First-principles data

[ωB97M-V/SMD//B3LYP-D4 with no outer waters] [Ru(OH)₃(H₂O)₃]⁺ in aqueous solution, octahedrally coordinated, triplet spin state: lowest Wiberg bond order from Ru to hydroxide = 0.74, highest Wiberg bond order from Ru to hydroxide = 0.82, Wiberg bond order from Ru to water = 0.26